Simulation summary

Ca3IrO6 (R-3, no. 148) by HSE (remark: with a line 84% as strong at 390 cm⁻¹) → position of the strongest IR peak (HSE06) 564 cm-1
ScVO3 (Ibca, no. 73) by HSE → position of the strongest IR peak (HSE06) 409 cm-1, maximum IR mode intensity calculated with HSE06 909 km/mol per formula unit, total IR intensity per unit volume (HSE06) 88.54 km/mol per Å³, strongest IR line intensity normalized to the sum of all IR intensities, calculated with HSE06 19 %, HSE06 maximum zone-center phonon frequency without the non-analytical term correction 696 cm-1
Li5Cu2Fe5O12 (Imm2, no. 44) by HSE (remark: with a line 100% as strong at 421 cm⁻¹) → position of the strongest IR peak (HSE06) 188 cm-1
Li2Cu2MgSi4O12 (P-1) by HSE (remark: with a line 81% as strong at 1083 cm⁻¹) → position of the strongest IR peak (HSE06) 945 cm-1